DFT (r2SCAN) predicts that KPtTl (space group F-43m) has an E_f of -0.01 eV per atom. r²SCAN+rVV10 gives BaCa4Te5 (space group I4/mmm) an E_f of -1.91 eV per atom. DFT (r2SCAN) predicts that aluminum rhodium zirconium oxide (AlRhZrO5) (space group Pc, No. 7) has an E_f of -2.67 eV per atom. DFT (r2SCAN) predicts that nickel silicide (NiSi9) (space group P-3m1, No. 164) has an E_f of -0.03 eV per atom.